1. Hf3ZrCo2 (Pmc21): PET-OMat-S (machine-learned potential) lowest q = 0 optical phonon frequency ν_opt (minus sign if imaginary) 58.08 cm^-1
2. NbO-type molybdenum mononitride: TM density of electronic states g(E) within roughly 0.4 eV on either side of the Fermi level 0.361 states/eV per atom
3. tetragonal LaY₅Al₄ (No. 123): HSE12 calculated E_gap 0.00 eV
4. CrFeCoGa (F-43m), (110) surface, 4.0 Å film: DFT-r2SCAN (remark: doubtful) calculated E_gap 0.00 eV
5. 2H-tantalum disulfide: DFT (LDA) density of electronic states g(E) within roughly 0.4 eV on either side of the Fermi level 0.628 states/eV per atom
6. monoclinic LuO₂ (No. 12): DFT-r2SCAN calculated E_gap 4.30 eV
7. Pt4SeS3 (Pm-3m): BEEF-vdW density of electronic states g(E) within roughly 0.4 eV on either side of the Fermi level 0.522 states/eV per atom, Voigt–Reuss–Hill shear modulus 32.06 GPa, VRH Young's modulus 88.76 GPa, Poisson's ratio (Hill) 0.385, longitudinal wave speed cL in a polycrystal 3.839 km/s, polycrystalline transverse sound velocity 1.663 km/s
8. orthorhombic Ge₂Si₅C (No. 38): DFT-PBEsol unit-cell parameter a 3.666 Å, cell length b 7.481 Å, unit cell dimension c 10.51 Å
9. monoclinic ordered W₀.₅Mo₀.₅SeTe (No. 12), 2D sheet, thickness 1 layer: HSE06+BSE EB of the lowest-lying direct exciton 0.470 eV, lowest bright exciton energy 1.390 eV
10. orthorhombic Fe₃InSnPb (No. 38): PET-OMat-S (machine-learned potential) compression modulus 75 GPa
11. monoclinic K₂AuAgO₄ (No. 6), substitutional Hg impurity at the Ag site, 1 of 4 replaced: DFT-HSE06 calculated largest gap near EF 1.765 eV, calculated HOMO-LUMO gap 1.765 eV, net magnetic moment of the simulation cell (spin only) 1 μ_B, maximum local spin moment 0.251 μ_B
12. monoclinic tellurium tetrabromide (No. 15), neutral Br vacancy (1-fold site), simulation box of 30 atoms: DD-r2SCANH (remark: doubtful: differences from other cells or methods may come from unequal k-meshes, smearings or other settings) maximum local spin moment 0.554 μ_B
13. tetragonal AgCu₂PSe₄ (No. 121): MS0 mh* (harmonic average over directions) 0.239 m0
14. hexagonal SrMg₆Au₄ (No. 187), neutral Au vacancy (9-fold site), 33-atom supercell, referenced to the pure elements: DFT-PBEsol ΔEf 2.05 eV
15. rhombohedral BiAlO₃: M08-HX calculated largest gap near EF 7.112 eV, calculated HOMO-LUMO gap 7.112 eV
16. (110)-oriented tetragonal Hf₅C₄N surface (No. 87), t_film = 10.3 Å: DFT-r2SCAN density of electronic states g(E) within roughly 0.2 eV on either side of the Fermi level 0.143 states/eV per atom